{"formula": "TiZr₂S₂Se₄", "sg": "P3m1", "case": "+1% (0001) biaxial strain", "xc": "HSE06+D3(BJ)", "theoretical smallest direct gap [eV]": 0.894}